Calculated properties

Formula; Space group; Theory; Result
monoclinic Rb₂Se₂O₇; C2/c, monoclinic; r2SCAN meta-GGA; "stiffness matrix element C44 8.4 GPa; stiffness matrix element C55 9.8 GPa; stiffness matrix element C66 7.2 GPa; stiffness matrix element C15 -4.5 GPa; stiffness matrix element C25 -4.8 GPa; stiffness matrix element C35 0.3 GPa"
monoclinic Sn₃S₄; C2/m, monoclinic; r2SCAN+rVV10; "stiffness matrix element C44 16.9 GPa; stiffness matrix element C55 14.6 GPa; stiffness matrix element C66 35.9 GPa; stiffness matrix element C15 6.1 GPa; stiffness matrix element C25 4.9 GPa; stiffness matrix element C35 5.6 GPa"
rhombohedral Sc₈GeSe₄S₃; R-3m, rhombohedral; r2SCAN meta-GGA; "stiffness matrix element C11 162 GPa; stiffness matrix element C12 49.9 GPa; stiffness matrix element C13 62.0 GPa; stiffness matrix element C33 151 GPa; stiffness matrix element C44 72.7 GPa; stiffness matrix element C14 -23.1 GPa"
triclinic C₆H₁₂K₂MnN₈O₁₆; P-1, triclinic; r2SCAN+U+rVV10; "stiffness matrix element C11 36.5 GPa; stiffness matrix element C12 19.9 GPa; stiffness matrix element C13 20.3 GPa; stiffness matrix element C22 83.9 GPa; stiffness matrix element C23 23.8 GPa; stiffness matrix element C33 39.8 GPa"
CaScRuO6; P-31c; r2SCAN meta-GGA; "stiffness matrix element C11 217 GPa; stiffness matrix element C12 109 GPa; stiffness matrix element C13 66.4 GPa; stiffness matrix element C33 97.5 GPa; stiffness matrix element C44 48.4 GPa; stiffness matrix element C15 13.7 GPa"
orthorhombic Ba₂NbMoN₅; Cmc2₁, orthorhombic; r2SCAN meta-GGA; "stiffness matrix element C44 44.1 GPa; stiffness matrix element C55 35.3 GPa; stiffness matrix element C66 45.9 GPa"
hexagonal CaYAl; P6₃/mmc, hexagonal; r2SCAN meta-GGA; "stiffness matrix element C11 98.1 GPa; stiffness matrix element C12 34.1 GPa; stiffness matrix element C13 16.6 GPa; stiffness matrix element C33 80.1 GPa; stiffness matrix element C44 35.9 GPa"
monoclinic Ba₃Bi₂(PO₄)₄; C2/c, monoclinic; r2SCAN meta-GGA; "stiffness matrix element C11 75.8 GPa; stiffness matrix element C12 42.6 GPa; stiffness matrix element C13 41.7 GPa; stiffness matrix element C22 121 GPa; stiffness matrix element C23 63.4 GPa; stiffness matrix element C33 80.6 GPa"